{"formula": "Ru(0001) with a quarter monolayer of atomic oxygen adsorbed at hcp hollows in a (2×2) arrangement", "case": "surface Ru atom (bonded to 9 Ru, and to C of the adsorbate; 1.2 Å below the adsorbate-free surface's top heavy atom) beside reacted HfCp2Me2 (split into C11H13Hf (on O) and CH3 (on Ru)), surface concentration Γ = 0.99 nm⁻²", "xc": "r2SCAN ΔSCF on r2SCAN+rVV10 geometries", "remark": "its lab check passed, but had no case like this; other products may be lower", "binding energy E_b of the ruthenium 3d5/2 level with respect to the Fermi energy after calibration to one experimental line [eV]": 279.65, "Ru 3d5/2 BE shift from the substrate signal [eV]": -0.35, "ΔBE_initial(Ru 3d5/2) vs. substrate peak [eV]": -0.32, "Ru 3d5/2 final-state shift vs. the substrate line [eV]": -0.03}
{"formula": "clean RuAl(110)", "case": "surface Ru atom (bonded to 6 Al and 4 Ru, and to C and S of the adsorbate; 0.2 Å above the adsorbate-free surface's top heavy atom) beside reacted thiophene (rearranged), surface concentration Γ = 1.00 nm⁻²", "xc": "RPBE ΔSCF on r2SCAN+rVV10 geometries", "remark": "its lab check passed, but had no case like this; its calibration, in a metal, may not carry over; other products may be lower", "binding energy E_b of the ruthenium 3d5/2 level with respect to the Fermi energy after calibration to one experimental line [eV]": 279.32}